DFT results

HSE06 gives Be vacancy in Be2GeSiP4 in I-4 (site 2c at 0 0.5 0.25) (remark: further charges may be stable) a (+2/0) defect level above the top of the valence band of 0.42 eV, a (+2/0) defect level below the bottom of the conduction band of 1.16 eV, a (0/-1) defect level above the top of the valence band of 0.56 eV, a (0/-1) defect level below the bottom of the conduction band of 1.02 eV, a (-1/-2) defect level above the top of the valence band of 0.98 eV and a (-1/-2) defect level below the bottom of the conduction band of 0.60 eV.
r2SCAN+rVV10 with HSE06 band edges gives Cr on Cd's site in HgCd3S4 in P-43m a (+2/+1) defect level above the top of the valence band of 0.40 eV, a (+2/+1) defect level below the bottom of the conduction band of 1.26 eV, a (+1/0) defect level above the top of the valence band of 1.05 eV and a (+1/0) defect level below the bottom of the conduction band of 0.61 eV.
HSE06 predicts that a Cl substitutional on O (Cl_O) in divanadium pentoxide in Cmcm (site 8f at 0 0.04 0.12) has a (+1/0) defect level above the top of the valence band of 2.63 eV and a (+1/0) defect level below the bottom of the conduction band of 1.08 eV.
HSE06 gives a N substitutional on Se (N_Se) in rock-salt strontium monoselenide a (+2/+1) defect level above the top of the valence band of 0.55 eV, a (+2/+1) defect level below the bottom of the conduction band of 2.51 eV, a (+1/0) defect level above the top of the valence band of 0.67 eV, a (+1/0) defect level below the bottom of the conduction band of 2.40 eV, a (0/-1) defect level above the top of the valence band of 1.52 eV and a (0/-1) defect level below the bottom of the conduction band of 1.55 eV.
r2SCAN with HSE06 band edges predicts that Zn vacancy in MgZn2Se3 in Cc (site 4a at 0.0 0.25 0.5) has a (-1/-2) defect level above the top of the valence band of 1.38 eV and a (-1/-2) defect level below the bottom of the conduction band of 1.40 eV.
r2SCAN with HSE06 band edges gives a Ca interstitial (Ca_i) in calcium thiocyanate in C2/c (remark: further charges may be stable) a (+2/0) defect level above the top of the valence band of 2.46 eV and a (+2/0) defect level below the bottom of the conduction band of 2.14 eV.
DD-RSH-CAM gives W on Nb's site in fergusonite LuNbO4 in C2/c a (+1/0) defect level above the top of the valence band of 4.24 eV, a (+1/0) defect level below the bottom of the conduction band of 2.06 eV, a (0/-1) defect level above the top of the valence band of 5.17 eV and a (0/-1) defect level below the bottom of the conduction band of 1.13 eV.
HSE06 predicts that an interstitial N atom complexed with a substitutional Sb atom (N_i–Sb_Si) in elemental silicon-I has a (+2/+1) defect level above the top of the valence band of 0.17 eV, a (+2/+1) defect level below the bottom of the conduction band of 0.97 eV, a (+1/0) defect level above the top of the valence band of 0.40 eV and a (+1/0) defect level below the bottom of the conduction band of 0.75 eV.
r2SCAN+rVV10 with HSE06 band edges predicts that a missing Zr atom (v_Zr) in Ruddlesden-Popper Ba2ZrS4 (remark: The perfect crystal gains by a distortion that a defect or a carrier set off in another calculation, so it is probably unstable at 0 K, and these numbers are for the undistorted form) has a (+2/0) defect level above the top of the valence band of 1.08 eV and a (+2/0) defect level below the bottom of the conduction band of 0.27 eV.
PBE0 gives Li on Al's site in alpha-Al2O3 in R-3c (remark: the host may rearrange around Li_Al(+2); the host may rearrange around Li_Al(+1)) a (+2/+1) defect level above the top of the valence band of 0.63 eV.
r2SCAN+rVV10 with HSE06 band edges predicts that a N substitutional on S (N_S) in ordered MgTe0.25Se0.5S0.25 in P-4m2 (remark: further charges may be stable) has a (0/-1) defect level above the top of the valence band of 0.62 eV and a (0/-1) defect level below the bottom of the conduction band of 2.25 eV.
HSE06 predicts that F on Se's site in SbAs3Se6 in P21/m (site 2e at 0.98 0.25 0.63) has a (+1/-1) defect level above the top of the valence band of 0.78 eV and a (+1/-1) defect level below the bottom of the conduction band of 0.16 eV.
r2SCAN gives a C substitutional on O (C_O) in hexagonal lanthanum sesquioxide in P-3m1 (remark: the host may rearrange around C_O(+4); the host may rearrange around C_O(+2)) a (+4/+2) defect level above the top of the valence band of 2.19 eV.
HSE06 predicts that a Cl substitutional on O (Cl_O) in GeAt4O12 in P-1 (site 2i at 0.16 0.24 0.88) has a (+1/-1) defect level above the top of the valence band of 2.22 eV and a (+1/-1) defect level below the bottom of the conduction band of 1.08 eV.
r2SCAN with HSE06 band edges predicts that a N substitutional on O (N_O) in Ga3O3(PO4) in R3m (site 3a at 0 0 0.82) has a (+1/0) defect level above the top of the valence band of 1.25 eV, a (+1/0) defect level below the bottom of the conduction band of 4.18 eV, a (0/-1) defect level above the top of the valence band of 1.96 eV and a (0/-1) defect level below the bottom of the conduction band of 3.47 eV.
HSE06 predicts that a missing As atom (v_As) in sinnerite (Cu6As4S9) (site 1a at 0.26 0.75 1.0) (remark: further charges may be stable) has a (+1/-1) defect level above the top of the valence band of 0.06 eV and a (+1/-1) defect level below the bottom of the conduction band of 1.05 eV.